First-principles data

r2SCAN molecular dynamics predicts that one impact of a neutral 25 eV F atom on W(110) without adsorbates (snapshot at peak force on a projectile launched straight down at a 0 K slab, toward a spot 0.1 Å from the highest W atom, on a line 0.10 Å from a top W and 1.48 Å from another W 2.1 Å below the top) (remark: the pseudopotentials make the closest collision's repulsion too high; one trajectory, not a mean) has a projectile force F$_{proj}$ of 144.0 eV/Å, a d(projectile–nearest W) of 1.18 Å, a projectile depth d below the host's uppermost atom (d < 0 above it) of -1.17 Å and an E$_k$(projectile) of 0.16 eV.
r2SCAN molecular dynamics predicts that one impact of a neutral 48 eV Ar atom on graphite cut parallel to the (0001) plane (incident along the normal, aimed at a point 0.1 Å from the middle of the widest gap between the top atoms, on a line that passes 1.32 Å from C at the top and 1.36 Å from C at the top, slab at 0 K, at the moment of the greatest force on the projectile) (remark: one trajectory, not a mean) has a projectile force F$_{proj}$ of 36.1 eV/Å, a d(projectile–nearest C) of 1.77 Å, a projectile depth d below the host's uppermost atom (d < 0 above it) of -0.98 Å and an E$_k$(projectile) of 22.17 eV.
r2SCAN molecular dynamics gives one impact of a neutral 50 eV Ar atom on a-SiO$_2$ surface model carrying 1.4 free OH per square nanometre (incident at 30° from the normal, on a line that passes 1.84 Å from O 1.0 Å below the top and 1.53 Å from O 2.8 Å below the top, slab at 0 K, at the moment of the greatest force on the projectile) (remark: one trajectory, not a mean; a learned potential made the glass) a projectile force F$_{proj}$ of 25.8 eV/Å, a d(projectile–nearest O) of 1.63 Å and an E$_k$(projectile) of 13.27 eV.
r2SCAN molecular dynamics gives one impact of a neutral 50 eV Ar atom on bare monoclinic HfO2(-111) (incident along the normal, aimed at a point 0.1 Å from the middle of the widest gap between the top atoms, on a line that passes 0.30 Å from O 2.0 Å below the top and 1.78 Å from Hf 1.5 Å below the top, slab at 0 K, at the moment of the greatest force on the projectile) (remark: one trajectory, not a mean) a projectile force F$_{proj}$ of 36.1 eV/Å, a d(projectile–nearest O) of 1.42 Å, a projectile depth d below the host's uppermost atom (d < 0 above it) of 0.91 Å and an E$_k$(projectile) of 20.81 eV.
r2SCAN molecular dynamics gives one impact of a neutral 6.8 eV Xe atom on Pt(111) without adsorbates (incidence angle 30° from the surface normal, impact parameters 0.68 and 1.95 Å to two top-layer Pt atoms, slab at 0 K, at peak force on the projectile) (remark: one trajectory, not a mean) a projectile force F$_{proj}$ of 16.6 eV/Å, a d(projectile–nearest Pt) of 2.08 Å, a projectile depth d below the host's uppermost atom (d < 0 above it) of -1.84 Å and an E$_k$(projectile) of 1.58 eV.
r2SCAN molecular dynamics predicts that one impact of a neutral 25 eV Ar atom on chlorine-terminated silicon (100) in the 2×1 reconstruction (one Cl at each end of every dimer) (incident along the normal, aimed at a point 0.1 Å from the middle of the widest gap between the top atoms, on a line that passes 1.90 Å from Si 1.2 Å below the top and 0.15 Å from Si 2.5 Å below the top, slab at 0 K, at the moment of the greatest force on the projectile) (remark: one trajectory, not a mean) has a projectile force F$_{proj}$ of 25.8 eV/Å, a d(projectile–nearest Si) of 1.61 Å and an E$_k$(projectile) of 6.61 eV.
r2SCAN molecular dynamics predicts that one impact of a neutral 50 eV Ar atom on reorganized amorphous Si$_3$N$_4$ network with fluorine and NH present (incident along the normal, on a line that passes 1.77 Å from H 0.7 Å above the top and 1.30 Å from N at the top, slab at 0 K, at the moment of the greatest force on the projectile) (remark: one trajectory, not a mean; a learned potential made the glass) has a projectile force F$_{proj}$ of 47.8 eV/Å, a d(projectile–nearest Si) of 1.52 Å and a projectile depth d below the host's uppermost atom (d < 0 above it) of 0.19 Å.
r2SCAN molecular dynamics gives one impact of a neutral 25 eV Ar atom on slab of Si$_{0.5}$Ge$_{0.5}$(100)-(2×1) with one Cl at each end of every surface dimer (incident along the normal, aimed at a point 0.1 Å from the highest atom, which is Cl, on a line that passes 0.10 Å from Cl 2.0 Å above the top and 0.75 Å from Ge at the top, slab at 0 K, at the moment of the greatest force on the projectile) (remark: one trajectory, not a mean) a projectile force F$_{proj}$ of 36.7 eV/Å, a d(projectile–nearest Cl) of 1.58 Å, a projectile depth d below the host's uppermost atom (d < 0 above it) of -3.31 Å and an E$_k$(projectile) of 3.97 eV.
r2SCAN molecular dynamics gives one impact of a neutral 15 eV Ar atom on Mo(110) without adsorbates (incident along the normal, on a line that passes 0.87 Å from Mo at the top and 0.84 Å from Mo 2.1 Å below the top, slab at 0 K, at the moment of the greatest force on the projectile) (remark: one trajectory, not a mean) a projectile force F$_{proj}$ of 31.4 eV/Å, a d(projectile–nearest Mo) of 1.72 Å, a projectile depth d below the host's uppermost atom (d < 0 above it) of -1.35 Å and an E$_k$(projectile) of 3.50 eV.
r2SCAN molecular dynamics gives one impact of a neutral 25 eV Cl atom on Cu(111) without adsorbates (incident along the normal, on a line that passes 0.71 Å from Cu at the top and 1.90 Å from Cu at the top, slab at 0 K, at the moment of the greatest force on the projectile) (remark: one trajectory, not a mean) a projectile force F$_{proj}$ of 65.3 eV/Å, a d(projectile–nearest Cu) of 1.38 Å, a projectile depth d below the host's uppermost atom (d < 0 above it) of -1.07 Å and an E$_k$(projectile) of 11.06 eV.